isolated Pt adatom on Cu(110) under 3% biaxial compressive strain / transition-state theory on r2SCAN+rVV10 (remark: not checked against measurements; the adatom is metastable, as it's lower once it enters or rearranges the surface; the prefactor is assumed, and may be tenfold off) / single-path rate of place exchange between adatom and surface atom at 25 °C 2.9e+09 s⁻¹ / single-path rate of place exchange between adatom and surface atom at 100 °C 1.1e+10 s⁻¹ / single-path rate of place exchange between adatom and surface atom at 250 °C 4.7e+10 s⁻¹
monoclinic hafnium oxide (P21/c), N_i–Nb_Hf pair, most stable configuration of each charge state / r2SCAN (remark: not checked against measurements) / algebraically smallest eigenvalue of Pij, the elastic dipole tensor, in the +2 charge state with EF at the valence-band edge (positive if the crystal expands) -4.6 eV / second-largest principal value of the elastic dipole tensor Pij at q = +2 with the Fermi level at the valence band edge (positive sign for expansion) 4.5 eV / maximum principal elastic dipole, charge +2, EF − E_VBM = 0 (positive for expansion) 7.9 eV
wurtzite GaN doped with Ca on 18.8% of cation sites and charge-compensated by vacancies on 6.25% of the N sites, zero pressure, one Ga39Ca9N45 SQS, single-domain state / PBEsol (remark: not checked against measurements; the gap is narrow, which makes responses unsure) / piezoelectric stress constant e33 1.09 C/m2 / piezoelectric stress constant e31 -0.46 C/m2 / piezoelectric stress constant e15 -0.33 C/m2 / effective e31 of a clamped film -0.85 C/m2
amorphous ternary oxide containing gallium and zinc in a mole ratio of 1 to 1, O atom (of a hydroxyl; neighbours Ga at 1.88 Å (which has 5 O), Zn at 2.12 Å (4 O); H at 0.970 Å; 0.97 Å from the defect) at interstitial H (charge +1; as a hydroxyl; nearest metals Ga at 2.4 Å, Zn at 2.7 Å, Ga at 2.8 Å, Zn at 2.8 Å and Ga at 3.4 Å), spectrum broadened by 1 eV, photon energies calibrated using the experimental ZnO peak / r2SCAN with half a core hole (remark: such values missed their lab check; a learned potential made the glass) / X-ray absorption onset E_onset at the O K edge (0.25 Mb criterion) 534.25 eV / O K-edge XAS intensity-weighted average energy (IWAE, 528–548 eV) 540.00 eV / O K-edge NEXAFS peak position (1st of 2) 538.2 eV / O K-edge XAS peak position (peak 2 of 2) 540.3 eV
amorphous ternary oxide containing indium and gallium in a mole ratio of 1 to 2, O atom (neighbours Ga at 1.85 Å (which has 4 O), Ga at 1.86 Å (4 O), In at 2.11 Å (5 O)), defect-free, melt-quenched sample 8, broadened by 1 eV, energy scale aligned to the experimental peak of ZnO / r2SCAN with a full core hole (remark: not checked against measurements; a learned potential made the glass) / σ_peak (O K-edge absorption, 1st of 4 peaks) 1.36 Mb / O K-edge XAS peak cross-section (peak 2 of 4) 1.18 Mb / absolute height of the 3rd of 4 oxygen K-edge absorption peaks 0.44 Mb / O K-edge XAS peak cross-section (peak 4 of 4) 0.40 Mb
α-germanium selenide, point defect Ag_Ge / DD-RSH-CAM (remark: may be too deep; less sure for a partly filled d or f shell; this method missed its lab check) / ε(0/−1) − Ev 0.15 eV / Ec − ε(0/−1) 1.15 eV
P42/mnm SnO2 with [Se_Sn] = 1.1×10²¹ cm⁻³ (4.17% of Sn sites), non-SOC calculation, ordered array of neutral impurities, host at its undoped r2SCAN lattice constants / LAK on r2SCAN geometries (remark: not checked against measurements) / calculated undoped host band gap 2.197 eV / calculated gap between occupied and unoccupied bands of the doped supercell at the sampled k-points 1.921 eV
gas-phase oxidative addition Ru(cod)(CO)2 + SiH2Cl2 → Ru(SiH2Cl)(cod)Cl(CO)2, cod: 1,5-cyclooctadiene / transition-state theory with Eckart tunneling on ωB97M-V//ωB97X-D3(BJ) (remark: this method missed its lab check on rates; overstated, as the saddle lies below the reactants; may be far slower at low pressure) / common logarithm of the high-pressure limiting rate coefficient in cm³ molecule⁻¹ s⁻¹ at 100 °C -14.1 / common logarithm of the high-pressure limiting rate coefficient in cm³ molecule⁻¹ s⁻¹ at 200 °C -14.6 / common logarithm of the high-pressure limiting rate coefficient in cm³ molecule⁻¹ s⁻¹ at 300 °C -14.9 / common logarithm of the high-pressure limiting rate coefficient in cm³ molecule⁻¹ s⁻¹ at 400 °C -15.0
otherwise clean silicon (001) surface with (2×1) terraces separated by rebonded SB steps, reaction SiCl3* → SiCl2* + Cl* (decomposition of an adsorbed fragment; the group's Cl moves to a surface Si atom that is two bonds from its site, and its Si atom bonds to a surface Si atom that is bonded to its site) at two neighbouring rebonded atoms at a step's foot (Si-SiCl3 and Si-Cl), surface cell area 4.73 nm² / transition-state theory on rev-vdW-DF2//r2SCAN+rVV10 (remark: r2SCAN+rVV10 missed its lab check on barriers; a bare dimer is flat rather than buckled in some state; its electronic state is in doubt; the steps were kept buckled, though a level form with spins is lower in some methods) / log10(k/s⁻¹) at 400 °C 8.8 / log10(k/s⁻¹) at 600 °C 9.8 / log10(k/s⁻¹) at 800 °C 10.5 / log10(k/s⁻¹) at 1000 °C 10.9
HfSiO4 (I41/amd), F on O's site next to N on O's site, charge -1, spin 1/2, about Cs symmetry, nucleus: O with 1 Si at 1.65 Å and 2 Hf at 2.08 to 2.25 Å, 1.65 Å from the atom with the most spin, mean of 2 alike / r2SCAN on HSE06 geometries (remark: this charge is never the stable one; the sign means little, as η is near 1) / electric quadrupole interaction constant eQV_zz/h of O-17 2.53 MHz
alpha-quartz germanium dioxide, point defect Vac_Ge, total magnetic moment 0 μB for q = 0 and 1 μB for q = -1, metastable configuration at q = -1 / HISS (remark: one charge is never the lowest (negative U)) / mass-weighted displacement ΔQ between charge states 0 and -1 6.69 amu^½ Å / maximum atomic displacement between charge states 0 and -1 0.39 Å
otherwise H-covered diamond(111), reaction H(g) + CH3* → CH4(g) (abstraction by a radical) at a surface C atom, a neighbouring C bears H, 0.88 nm² cell / rev-vdW-DF2//r2SCAN+rVV10 (remark: r2SCAN+rVV10 missed its lab check on barriers) / transition-state energy relative to the adsorbed state 0.91 eV / saddle-point energy relative to the separated reactants 0.87 eV / reverse activation energy from the adsorbed products 2.21 eV
tetragonal strontium titanate, point defect Rh_Ti, net magnetization 1 μB (q = 0), 0 μB (q = -1) / HISS (remark: depends on the cell's size; may include a distortion of the host itself; such barriers missed their lab check, and real ones can be far lower) / classical electron-capture energy barrier from the crossing of the configuration-coordinate curves, initial charge 0 0.65 eV / ΔEb for e⁻ capture (Marcus), initial charge state 0 0.64 eV / Marcus activation energy for hole capture by the defect in charge state -1 0.11 eV
Sb substituting for Si at the metastable form of the coincidence interface of tetragonal MoSi2(110) with O-terminated α-quartz SiO2(0001), one impurity atom per 1.59 nm², near-coincidence match of 9:7 surface cells, in-plane rotation 19°, misfit accommodated by straining SiO2 4.4% and 4% / PBEsol (remark: not checked against measurements; an idealized interface, with no sites tried inside the SiO2; the partner has distorted; the clean interface may be only metastable; the solute relaxes over 1 Å off that site) / min E_seg vs. substitutional solute in bulk MoSi2 (E_seg < 0: segregation favored) -1.75 eV
monoclinic zirconia, Y_Zr–Ti_Zr pair, charge 0, spin 1/2, about C1 symmetry, nucleus: O with 3 Zr at 2.18 to 2.22 Å and 1 O at 2.33 Å, with the most spin / r2SCAN on HSE06 geometries (remark: a lower, rearranged state exists; in a test radical the isotropic part was over 25% off the all-electron value) / ¹⁷O hyperfine coupling (Axx + Ayy + Azz)/3 -88.0 MHz / ¹⁷O anisotropic HFCC A_aniso (A∥ = A_iso + 2A_aniso) -102 MHz
AlAs (space group F-43m) doped with 6.8×10²⁰ cm⁻³ Cd occupying 3.12% of the Al sublattice, periodic arrangement of neutral dopant atoms, cell size and shape as in the undoped r2SCAN bulk / r2SCAN (remark: the same calculation in HSE06 missed its lab check) / SOC correction to m*_opt for the undoped host with rigid bands filled to the same hole density 25 %